First-principles data

compound, symmetry, system, method, energy relative to the unstrained cell [meV/atom], shear stress [GPa]
Bi2Sb2Se3STe2, Pm, under +2.25% shear between [100] and [010], PET-OMAD-S+D3(BJ) (machine-learned potential), 1.109, 0.604